Calculated properties

Calculations on a Zn atom (bonded to 4 O; 3.76 Å from the defect) at two interstitial H from a split H2 (charge 0; as one H on metal and a hydroxyl; the metals nearest to either H are Zn at 1.7 Å, Zn at 1.8 Å, Ga at 2.3 Å, Zn at 2.5 Å and In at 2.7 Å) in amorphous 1:3:6 indium-gallium-zinc oxide with LAK on r2SCAN geometries (remark: such values missed their lab check; a learned potential made the glass) yield a zinc-67 quadrupolar coupling C_Q of -18.2 MHz.
With DFT-r2SCAN, we obtain for a Zn atom (bonded to 4 O; 3.25 Å from the defect) at an O vacancy holding two H (charge 0; as two H on metals; the missing O was bonded to 2 In and 2 Zn; nearest metals In at 2.2 Å, In at 2.2 Å, Zn at 2.4 Å, Zn at 3.1 Å and Zn at 3.1 Å) in amorphous 2:1:3 indium-gallium-zinc oxide (remark: such values missed their lab check; a learned potential made the glass) a zinc-67 quadrupolar coupling C_Q of 30.1 MHz and an EFG tensor asymmetry of 0.19.
Calculations on a Zn atom (bonded to 4 O; 3.66 Å from the defect) at an O vacancy (charge +2; the missing O was bonded to 2 In and 2 Zn; nearest metals In at 2.4 Å, In at 2.5 Å, Zn at 2.6 Å, Zn at 2.6 Å and Zn at 3.4 Å) in amorphous indium zinc oxide with an atomic In:Zn ratio of 1:5 with HSE06 on r2SCAN geometries (remark: such values missed their lab check; a learned potential made the glass) yield a zinc-67 quadrupolar coupling C_Q of 14.9 MHz.
Calculations on a Zn atom (bonded to 4 O; 2.87 Å from the defect) at an O vacancy (charge +2; the missing O was bonded to 2 In and 1 Zn; nearest metals In at 2.3 Å, Zn at 2.4 Å, In at 2.6 Å, Zn at 2.9 Å and In at 3.1 Å) in amorphous In-Ga-Zn oxide (In:Ga:Zn = 4:1:1) with LAK on r2SCAN geometries (remark: such values missed their lab check; a learned potential made the glass) yield a zinc-67 quadrupolar coupling C_Q of 11.0 MHz.
With LAK on r2SCAN geometries, we obtain for a Zn atom (bonded to 4 O; 3.32 Å from the defect) at interstitial H (charge +1; as a hydroxyl; nearest metals Ga at 2.3 Å, Zn at 2.6 Å, Zn at 2.6 Å, Ga at 3.0 Å and Zn at 3.3 Å) in amorphous gallium zinc oxide with an atomic Ga:Zn ratio of 2:1 (remark: such values missed their lab check; a learned potential made the glass; the sign means little, as η is near 1) a zinc-67 quadrupolar coupling C_Q of 10.7 MHz.
Calculations on a Zn atom (bonded to 4 O; 3.75 Å from the defect) at an O vacancy (charge +2; the missing O was bonded to 4 In; nearest metals In at 2.2 Å, In at 2.3 Å, In at 2.4 Å, In at 2.8 Å and Zn at 3.2 Å) in amorphous indium zinc oxide with an atomic In:Zn ratio of 1:1 with HSE06 on r2SCAN geometries (remark: such values missed their lab check; a learned potential made the glass) yield a zinc-67 quadrupolar coupling C_Q of 18.4 MHz.
Calculations on a Zn atom (bonded to 4 O at 1.89 to 2.01 Å) in amorphous gallium zinc oxide with an atomic Ga:Zn ratio of 1:1 (quenched structure 3, no defects) with DFT-r2SCAN (remark: such values missed their lab check; a learned potential made the glass) yield a zinc-67 quadrupolar coupling C_Q of -18.5 MHz and an EFG tensor asymmetry of 0.10.
Calculations on a Zn atom (bonded to 4 O; 2.74 Å from the defect) at an O vacancy holding one H (charge -1; as H on metal; the missing O was bonded to 4 In; nearest metals In at 1.7 Å, In at 1.9 Å, In at 2.6 Å, In at 2.6 Å and In at 4.0 Å) in amorphous 10:1:1 indium-gallium-zinc oxide with LAK on r2SCAN geometries (remark: such values missed their lab check; a learned potential made the glass; it may ionize in a larger cell; metals trap two of the electrons, and in HSE06 such forms are almost never as stable as charge +1) yield a zinc-67 quadrupolar coupling C_Q of -16.5 MHz.